{"compound": "C40 tungsten disilicide (10-11)", "system": "a half layer of Si termination above Si, from the bulk band edges", "method": "HSE06", "ionization energy [eV]": 4.63}